Computed values

Task: estimate the HSE06 result for interstitial H close to the interfaces between SiO2 and both polar basal faces of 4H-SiC (model 3) (2.0 Å into a-SiO2 from interface 2 (C-face 4H-SiC(000-1)/SiO2), coordinated by 1 C in charge state +1, by 1 C in charge state -1) (remark: one site in one model; its rebonding leaves an atom further out short of a bond; the H stays a proton, with its electrons on the stack's own atoms; this method missed its lab check).
Answer: A_iso(C-13) at the site of maximum spin density, q = 0 101.5 MHz